| Formula | Case | Functional | Remark | Result |
|---|---|---|---|---|
| Si(100)-(2×1), with one OH and one H on each dimer, and every OH on the same side of the row | reaction O-[C3H9Si]* + MoCl5 → O-MoCl4* + [C3H9Si]Cl at a full inhibitor layer of (dimethylamino)trimethylsilane (bound by SiMe3(NMe2) + H* → SiC3H9* + C2H7N; 3.4 per nm²), less one molecule per cell,, 1.18 nm² cell | rev-vdW-DF2//r2SCAN+rVV10 | not checked against measurements; an unconfirmed saddle; its electronic state is in doubt | ETS relative to the separated reactants 1.01 eV |
| hydroxylated h-La2O3(0001) with 10.0 OH nm⁻² | reaction O-H* + Hf(NMe2)4 → O-Hf(NMe2)3* + HNMe2 (Hf(NMe2)4 = tetrakis(dimethylamido)hafnium) at a full inhibitor layer of aniline (bound by aniline + OH* → C6H6N* + H2O; 3.3 per nm²), 1.20 nm² cell | optB88-vdW//r2SCAN+rVV10 | not checked against measurements; a product has no bond to the surface, and might desorb; a surface atom is drawn up, over an unknown barrier; the slab has a lower form; the surface has many forms, and lower ones may exist | ΔEr for forming the adsorbed products from the non-interacting reactants 0.99 eV |